Simulation summary

rhombohedral C$_2$Ta$_2$V (R$\bar{3}$m, No. 166) by r2SCAN → density 12.22 g/cm³, E$_{compound}$ − E$_{competing}$ phases 66 meV atom⁻¹, cohesive energy E$_c$ 7.79 eV atom⁻¹, DOS at E$_F$ 0.32 per eV per atom
orthorhombic CdF$_6$FeRb$_2$ (Immm, No. 71) by r²SCAN+U → net spin moment 0.00 μB/atom